| compound | symmetry | system | method | result |
|---|---|---|---|---|
| AgBiS2 | R-3m | (10-14) surface | the study of adsorption in HSE06+D4 (starting from r2SCAN+rVV10's structures) | ΔE$_{ads}$ of O (HSE06-D4) 1.83 eV; ΔE$_{ads}$ of S (HSE06-D4) 0.25 eV; oxygen adsorption energy minus sulfur adsorption energy using HSE06 with the D4 dispersion correction 1.58 eV |
| CdBa$_{3}$Si$_{2}$ (10$\bar{2}$) | P2$_{1}$/c, #14 | - | the study of adsorption in HSE06+D4 (starting from r2SCAN's structures) | ΔE$_{ads}$ of O (HSE06-D4) -1.59 eV; ΔE$_{ads}$ of S (HSE06-D4) -2.45 eV; oxygen adsorption energy minus sulfur adsorption energy using HSE06 with the D4 dispersion correction 0.87 eV |
| CoNiO$_{2}$ (10$\bar{1}$4) | R$\bar{3}$m, #166 | - | the study of adsorption in HSE06+D4 (starting from r2SCAN's structures) | ΔE$_{ads}$ of O (HSE06-D4) 3.20 eV |
| wurtzite-derived Mg$_{2}$SbN$_{3}$ (100) | - | - | the study of adsorption in HSE06+D4 (starting from r2SCAN+rVV10's structures) | ΔE$_{ads}$ of O (HSE06-D4) 1.83 eV; ΔE$_{ads}$ of S (HSE06-D4) -0.53 eV; oxygen adsorption energy minus sulfur adsorption energy using HSE06 with the D4 dispersion correction 2.37 eV |
| Ga$_{2}$V$_{2}$C (0001) | P6$_{3}$/mmc, #194 | - | the study of adsorption in HSE06+D4 (starting from r2SCAN's structures) | ΔE$_{ads}$ of O (HSE06-D4) -0.44 eV |
| Nb3Ag | Pm-3n | (211) surface | the study of adsorption in HSE06+D4 (starting from r2SCAN's structures) | ΔE$_{ads}$ of O (HSE06-D4) -3.01 eV |
| ordered Cd$_{0.5}$Zn$_{1.5}$SbN$_{3}$ (001) | P2$_{1}$, #4 | - | the study of adsorption in HSE06+D4 (starting from r2SCAN+rVV10's structures) | ΔE$_{ads}$ of O (HSE06-D4) 2.30 eV; ΔE$_{ads}$ of S (HSE06-D4) -0.28 eV; oxygen adsorption energy minus sulfur adsorption energy using HSE06 with the D4 dispersion correction 2.57 eV |
| GaZn$_{2}$CuTe$_{4}$ (102) | I$\bar{4}$2m, #121 | - | the study of adsorption in HSE06+D4 (starting from r2SCAN+rVV10's structures) | ΔE$_{ads}$ of O (HSE06-D4) 1.70 eV; ΔE$_{ads}$ of S (HSE06-D4) 0.35 eV; oxygen adsorption energy minus sulfur adsorption energy using HSE06 with the D4 dispersion correction 1.34 eV |
| Pd$_{6}$HfY (0001) | P6$_{3}$/mmc, #194 | - | the study of adsorption in HSE06+D4 (starting from r2SCAN's structures) | ΔE$_{ads}$ of O (HSE06-D4) -0.22 eV |
| AuCu (001) | I4$_{1}$/amd, #141 | - | the study of adsorption in HSE06+D4 (starting from r2SCAN's structures) | ΔE$_{ads}$ of O (HSE06-D4) 1.95 eV; HSE06-D4 adsorption energy of OH 0.47 eV; HSE06+D4 adsorption energy difference ΔE_O* − ΔE_OH* 1.47 eV |
| AgZn2InS4 | Pc | (010) surface | the study of adsorption in HSE06+D4 (starting from r2SCAN's structures) | ΔE$_{ads}$ of O (HSE06-D4) 2.38 eV; ΔE$_{ads}$ of S (HSE06-D4) 0.82 eV; oxygen adsorption energy minus sulfur adsorption energy using HSE06 with the D4 dispersion correction 1.56 eV |
| ordered Mg$_{0.5}$Hg$_{0.5}$Se (010) | Pmn2$_{1}$, #31 | - | the study of adsorption in HSE06+D4 (starting from r2SCAN+rVV10's structures) | ΔE$_{ads}$ of O (HSE06-D4) 1.85 eV; ΔE$_{ads}$ of S (HSE06-D4) 0.77 eV; oxygen adsorption energy minus sulfur adsorption energy using HSE06 with the D4 dispersion correction 1.08 eV |